First-principles data

At the revTPSS level, tetragonal Cu3AsSe4 (I-42m) shows a density of states within about 0.2 eV of the Fermi level of 0.279 states/eV per atom.
According to SevenNet-0 (machine-learned potential), tetragonal calcium indium arsenide Ca2In3As3 (P4mm) has a volume of 25 Å³/atom.
At the GGA-PBE level, orthorhombic cerium nickel silicide CeNi4Si (Cmmm) (-1.5% biaxial strain in the (001) plane) shows a lattice constant a of 5.003 Å, a lattice constant b of 8.034 Å, a lattice constant c of 4.077 Å, a density of 8.166 g/cm³, a mean distance to the nearest neighbour of 2.442 Å and a shortest distance from Ce to its first shell of neighbours of 2.712 Å.
According to rev-vdW-DF2, trigonal Ge2As2Te5 (P-3m1) (+1.5% uniaxial strain along [11-20]) (remark: doubtful: the k-points may have missed a band edge, or a crossing of bands) has a theoretical band gap of 0.3 eV.
According to PBE+rVV10L, cubic strontium niobium silver oxide Sr2NbAgO6 (Fm-3m) (on the lattice of Sr2NbCuO6) has a density of states within about 0.2 eV of the Fermi level of 0.245 states/eV per atom.
At the PET-OMat-S (machine-learned potential) level, cubic intermetallic CoPdCuIn (F-43m) (remark: without LO-TO splitting) shows a top optical phonon of 194 cm-1.
At the PBE0@PBE level, a free-standing 2D crystal of LuTlAsCl (remark: doubtful) shows an ionization energy of 5.7 eV.
At the PET-OMat-S (machine-learned potential) level, tetragonal lithium manganese cobalt phosphide Li2MnCoP2 (P-4m2) (remark: without LO-TO splitting) shows a top optical phonon of 401 cm-1.
According to GGA-PBE, tetragonal intermetallic Mn6FeNi7 (P4/mmm) (-4.5% biaxial strain in the (001) plane) has a strain normal to the (001) plane of 9.463 %.
According to GGA-PBE, trigonal manganese magnesium sulfide MnMg4S5 (P3m1) has an energy of formation of -1.3 eV/atom.
At the GFN1-xTB (tight binding) level, cubic GeSi7 (P-43m) (remark: without LO-TO splitting) shows a top optical phonon of 439 cm-1.
At the PET-OMAD-S (machine-learned potential) level, monoclinic indium gallium arsenide In5GaAs6 (Pm) (remark: without LO-TO splitting) shows a top optical phonon of 233 cm-1.